First-principles data

According to r2SCAN meta-GGA, V12CuGa3 (space group No. 47) has a worst-axis resistivity scaling figure of merit ρ0 × λ of 23.4 ×10⁻¹⁶ Ω m².

According to r2SCAN meta-GGA, Ce3Rh3Si2 (space group No. 62) has an average volume per atom of 20.6 Å³ per atom.

At the r2SCAN meta-GGA level, LaCuAl (space group Pnma) shows a mean Bader basin volume V_Bader of La of 23.2 Å3, a mean Bader basin volume V_Bader of Cu of 22.4 Å3 and a mean Bader basin volume V_Bader of Al of 17.4 Å3.

At the r2SCAN meta-GGA level, TiNbGa6 (space group No. 123) shows a L* value of 78, a CIE a* of -1, a yellowness (b*) of -5 and a C* value in CIELAB color space of 5.